First-principles data

Formula  Case  Theory  Remark  Result
W(110) surface covered by half a monolayer of oxygen on triply coordinated sites in a (2×1) pattern  reaction Hf(NMe2)4 → C8H23HfN4* + H* (by C-H scission, on the surface's metal atoms; Hf(NMe2)4 = tetrakis(dimethylamido)hafnium) at a full inhibitor layer of aniline (bound by aniline → C6H6N* + ½ H2; 3.5 per nm²), A = 1.70 nm² per cell  rev-vdW-DF2//r2SCAN+rVV10  not checked against measurements  transition-state energy referenced to the reactants at infinite separation 1.24 eV; activation barrier from the adsorbed state 1.77 eV; shift of the transition-state energy by the inhibitor, inhibited less uninhibited surface, each at its best site 3.14 eV
amorphous HfO2 film surface with an areal OH density of 6.7/nm²  reaction [C4H10O3Si]H* + Hf(NMe2)4 → [C4H10O3Si]Hf(NMe2)3* + HNMe2 (Hf(NMe2)4 = tetrakis(dimethylamido)hafnium) at a full inhibitor layer of butyltrihydroxysilane (bound by Si(nBu)(OH)3 + OH* → SiC4H11O3* + H2O; 4.2 per nm²), less one molecule per cell,, A = 1.19 nm² per cell  ωB97M-V//r2SCAN+rVV10  not checked against measurements; one patch of a glass that a learned potential made; the reference layer relaxed to a lower form  transition-state energy referenced to the reactants at infinite separation -0.94 eV; activation barrier from the adsorbed state 0.11 eV; ΔE_r for forming the adsorbed products from the non-interacting reactants -2.15 eV; reaction energy from the separated reactants to the separated products -1.37 eV
Ru (0001), bare  reaction C6H18NSi2* + H2 → SiMe3(NHSiMe3) + H* at a full inhibitor layer of hexamethyldisilazane (bound by SiMe3(NHSiMe3) → Si2C6H18N* + ½ H2; 1.9 per nm²), A = 1.57 nm² per cell  rev-vdW-DF2//r2SCAN+rVV10  r2SCAN+rVV10 missed its lab check on layers' densities and losses; a barrierless path may exist; a higher saddle may lie on the way  transition-state energy referenced to the reactants at infinite separation 0.20 eV; largest barrier from any local minimum along the path 1.20 eV
dehydrated amorphous SiO2 with 1.4 free OH groups per nm² and strained, exposed Si atoms  reaction O-[C3H9Si]* + HfCl4 → O-HfCl3* + [C3H9Si]Cl at a full inhibitor layer of (dimethylamino)trimethylsilane (bound by SiMe3(NMe2) → SiC3H9* + C2H6N*; 0.7 per nm²), A = 1.45 nm² per cell  rev-vdW-DF2//r2SCAN+rVV10  not checked against measurements; one patch of a glass that a learned potential made; the slab has a lower form  transition-state energy referenced to the reactants at infinite separation 1.33 eV; activation barrier from the adsorbed state 2.11 eV; ΔE_r for forming the adsorbed products from the non-interacting reactants 0.52 eV; reaction energy from the separated reactants to the separated products 0.06 eV
TiN(111) with a full monolayer of O at the next-layer N lattice sites and 1/3 ML H bonded to O  reaction O-H* + HfCl4 → O-HfCl3* + HCl at a full inhibitor layer of 3-hexyne (bound by hexyne + H* → C6H11*; 3.1 per nm²), A = 1.62 nm² per cell  optB88-vdW//r2SCAN+rVV10  not checked against measurements; from a constrained structure, not a true saddle; the true top may be higher  transition-state energy referenced to the reactants at infinite separation 1.18 eV; activation barrier from the adsorbed state 1.74 eV; shift of the transition-state energy by the inhibitor, inhibited less uninhibited surface, each at its best site 2.25 eV
Cu (100), bare  reaction [C4H9S]* + Hf(NMe2)4 → NMe2* + [C4H9S]Hf(NMe2)3* (Hf(NMe2)4 = tetrakis(dimethylamido)hafnium) at a full inhibitor layer of butanethiol (bound by BuSH → C4H9S* + ½ H2; 5.9 per nm²), A = 1.01 nm² per cell  optB88-vdW//r2SCAN+rVV10  not checked against measurements; a higher saddle may lie on the way; a surface atom is drawn up, over an unknown barrier; an inhibitor lifts off the surface, over an unknown barrier; from a constrained structure, not a true saddle; includes a rearrangement of the surface; the top may be a constrained point on the way into the layer  transition-state energy referenced to the reactants at infinite separation 1.39 eV
bare Mo(110)  reaction [C6H5N]H* + Al(iBu)3 → [C6H5N]Al(iBu)2* + isobutane (Al(iBu)3 = triisobutylaluminium) at a full inhibitor layer of aniline (bound by aniline → C6H6N* + ½ H2; 2.6 per nm²), 1.54 nm² cell  optB88-vdW//r2SCAN+rVV10  not checked against measurements  transition-state energy referenced to the reactants at infinite separation -0.07 eV; activation barrier from the adsorbed state 1.25 eV; ΔE_r for forming the adsorbed products from the non-interacting reactants -1.96 eV; reaction energy from the separated reactants to the separated products -1.43 eV